Calculated properties

a-InGaZnO₄, O atom (bonded to 2 Ga and 2 Zn; 2.43 Å from the defect) at interstitial H (charge -1; as H on metal; nearest metals Zn at 1.7 Å, Ga at 1.8 Å, Zn at 2.7 Å, Ga at 2.9 Å and Zn at 3.0 Å) by LAK on r2SCAN geometries (remark: such values missed their lab check; a learned potential made the glass; usually not the lowest form at this charge) -> NQCC C_Q for ¹⁷O -3.43 MHz
amorphous In-Ga-Zn oxide (In:Ga:Zn = 1:2:1), O atom (bonded to 2 Ga and 1 Zn at 1.86 to 1.96 Å), defect-free, quenched sample 3 by HSE06 on r2SCAN geometries (remark: such values missed their lab check; a learned potential made the glass) -> NQCC C_Q for ¹⁷O 5.23 MHz
a-InGaZnO (In:Ga:Zn = 2:1:1), O atom (bonded to 2 In and 2 Zn at 1.94 to 2.20 Å), defect-free quenched configuration #6 by LAK on r2SCAN geometries (remark: such values missed their lab check; a learned potential made the glass) -> NQCC C_Q for ¹⁷O 0.92 MHz